Task: estimate the DFT-HSE06 result for Cs2MgSnS4 (I-42m).
Answer: computed smallest direct gap 3.572 eV and hole mass (harmonic mean over directions) 0.896 m_e

Task: estimate the WC result for β-CuCNS (R3m) (-0.8% uniaxial strain along [11-20]).
Answer: hole mass (harmonic mean over directions) 0.764 m_e

Q: What does DFT (LDA) give for Mg3Be3SeTe5 (#156) (remark: doubtful: it includes the strain energy of another functional's geometry)?
A: The formation energy is -0.6 eV per atom.

In experiments on unstrained CuCN (phase not stated), the refractive index is 1.73 (at 589 nm, least principal value).
Q: What does HSE06+BSE give for cuprous cyanide (#183) (at the lattice parameters of AuCN)?
A: The binding energy of the lowest direct exciton is 0.661 eV, the energy of the lowest bright exciton is 2.776 eV, the onset of strong absorption (10 per μm) is 2.598 eV, the reflectance at 589 nm is 16.90 % and the refractive index at 589 nm is 2.396.

Q: What does LDA (VWN) give for Ta3Zn (Pm-3n) (on the lattice of Ta3Au) (remark: doubtful)?
A: The density of states within about 0.2 eV of the Fermi level is 1.367 states/eV per atom.

Task: estimate the DFT-r2SCAN result for Mo2HfSi3C6 (#156).
Answer: formation energy 0.1 eV per atom

Q: What does Stillinger-Weber (force field) give for Cd3Zn5Te8 (R3m)?
A: The volume is 30 Å³ per atom.

Q: What does DFT-PBEsol give for RhCo6 (C2/m) (+0.5% biaxial strain in the (001) plane)?
A: The volume is 11 Å³ per atom.